DFT results

- Ni₆RhPt₅ (No. 71): r2SCAN meta-GGA Rh local moment 0.93 Bohr magnetons